[r2SCAN] SrCu9Ge4 (I4/mcm, tetragonal): colour CIELAB (L*) = 84, colour CIELAB (a*) = -3, colour CIELAB (b*) = 8, colour CIELAB (C*) = 9
[r2SCAN] Zr2Ti5NbCo2 (P4/mbm, tetragonal): colour CIELAB (L*) = 81, colour CIELAB (a*) = 0.00, colour CIELAB (b*) = 2, colour CIELAB (C*) = 2
[r2SCAN] MgGa2P2 (P63/mmc, hexagonal): colour CIELAB (L*) = 68, colour CIELAB (a*) = -1, colour CIELAB (b*) = -5, colour CIELAB (C*) = 5
[r2SCAN] Y6P3TeSe2 (C2/m, monoclinic): colour CIELAB (L*) = 52, colour CIELAB (a*) = -7, colour CIELAB (b*) = -11, colour CIELAB (C*) = 12
[r2SCAN] Nb6VGa (Pm-3, cubic): colour CIELAB (L*) = 84, colour CIELAB (a*) = -2, colour CIELAB (b*) = 3, colour CIELAB (C*) = 4
[r2SCAN] NiAs-type vanadium phosphide: colour CIELAB (L*) = 75, colour CIELAB (a*) = 3, colour CIELAB (b*) = 3, colour CIELAB (C*) = 4
[r2SCAN] BaAuAl (P213, cubic): colour CIELAB (L*) = 77, colour CIELAB (a*) = -2, colour CIELAB (b*) = -1, colour CIELAB (C*) = 2
[r2SCAN] Cs2Hg5 (C2/m): colour CIELAB (L*) = 64, colour CIELAB (a*) = -2, colour CIELAB (b*) = -2, colour CIELAB (C*) = 3